With vdW-DF-cx, we obtain for Sc3NiGa3Ge2 (P-62m, No. 189) an E_form of -0.73 eV per atom.
With LDA, we obtain for Co6NiTa2V2 (P3m1) (remark: doubtful: it includes the strain energy of another functional's geometry) an E_form of -0.15 eV per atom.
With rev-vdW-DF2, we obtain for Ga2B2N3As (P3m1, No. 156) an E_form of -0.25 eV per atom.
Calculations on AlVO4 (Cmcm) with MS1 (remark: doubtful: it includes the strain energy of another functional's geometry) yield an E_form of -2.69 eV per atom.
With PET-OMAD-S (machine-learned potential), we obtain for NbMo3Se2Te6 (P3m1, No. 156) (remark: doubtful: it includes the strain energy of another functional's geometry) an E_form of -0.40 eV per atom.
With SevenNet-l3i5 (machine-learned potential), we obtain for Ca3MgO12 (C2) an E_form of -1.29 eV per atom.
Calculations on CaLaPTe (R3m, No. 160) with RPA@r2SCAN (remark: doubtful: it includes the strain energy of another functional's geometry) yield an E_form of -1.72 eV per atom.
Calculations on Ti3S5Se (P3m1, No. 156) with HSE06+D3(BJ) (remark: doubtful: it includes the strain energy of another functional's geometry) yield an E_form of -1.35 eV per atom.
With SevenNet-0 (machine-learned potential), we obtain for SrAu3Sn (P4/nmm, No. 129) an E_form of -0.52 eV per atom.
Calculations on Sc3As2Se (P-3m1, No. 164) with MS-B86bl yield an E_form of -1.53 eV per atom.
Calculations on Ag4Zn2TiGeS8 (C2, No. 5) with PBEsol yield an E_form of -0.54 eV per atom.
Calculations on MnPtPdNi5 (P4/mmm, No. 123) with PBEsol yield an E_form of -0.03 eV per atom.
With mBEEF, we obtain for Zr2AgGa3 (R-3m) (remark: doubtful: it includes the strain energy of another functional's geometry) an E_form of -0.52 eV per atom.
With rVV10, we obtain for TaNb5C3Se6 (Cm, No. 8) an E_form of -0.76 eV per atom.
Calculations on Zr3Ir2RhAl3 (P-62m, No. 189) with HSE06 yield an E_form of -1.08 eV per atom.
Calculations on Y4ScSb5 (I4/m) with MACE-MPA-0 (machine-learned potential) yield an E_form of -1.11 eV per atom.
Calculations on Fe6RuGe (P4/mmm, No. 123) with r2SCAN (remark: doubtful: it includes the strain energy of another functional's geometry) yield an E_form of 0.03 eV per atom.
Calculations on LiTaO2 (P63/mmc, No. 194) with RPA@r2SCAN (remark: doubtful: it includes the strain energy of another functional's geometry) yield an E_form of -2.58 eV per atom.
With rev-vdW-DF2, we obtain for TiPtSe4 (P-3m1, No. 164) an E_form of -0.74 eV per atom.
With MACE-MPA-0 (machine-learned potential), we obtain for MnAlSi (Pnma, No. 62) an E_form of -0.35 eV per atom.
Calculations on Cu2SiSe3 (Cc, No. 9) with rVV10 (remark: doubtful: it includes the strain energy of another functional's geometry) yield an E_form of -0.23 eV per atom.
Calculations on LiYPo2 (R-3m, No. 166) with HSE06 (remark: doubtful: it includes the strain energy of another functional's geometry) yield an E_form of -1.28 eV per atom.
Calculations on Eu2MnH6 (P-3m1) with HSE06 (remark: doubtful: it includes the strain energy of another functional's geometry) yield an E_form of -0.35 eV per atom.
With WC, we obtain for PdTa2O6 (Cmmm, No. 65) (remark: doubtful: it includes the strain energy of another functional's geometry) an E_form of -2.27 eV per atom.
With PBEsol, we obtain for In5GaSb6 (P3m1, No. 156) an E_form of -0.06 eV per atom.
Calculations on MgGa6Al (P4/mmm, No. 123) with LDA (remark: doubtful: it includes the strain energy of another functional's geometry) yield an E_form of -0.01 eV per atom.
With HSE06, we obtain for AuGaTe2 (I-42d, No. 122) an E_form of -0.33 eV per atom.
Calculations on Rb6OSe2 (P-3m1, No. 164) with MS2 (remark: doubtful: it includes the strain energy of another functional's geometry) yield an E_form of -1.08 eV per atom.
Calculations on BaSrSc4O8 (P1, No. 1) with r2SCAN (remark: doubtful: it includes the strain energy of another functional's geometry) yield an E_form of -3.45 eV per atom.
With PET-OMat-S (machine-learned potential), we obtain for Ti2NbSb (P4/mmm) an E_form of -0.35 eV per atom.
Calculations on RhTeBr (C2/m, No. 12) with rMS-RPBEl (remark: doubtful: it includes the strain energy of another functional's geometry) yield an E_form of -0.41 eV per atom.
With PBEsol, we obtain for TaNb5Ir2 (P-4m2, No. 115) an E_form of -0.45 eV per atom.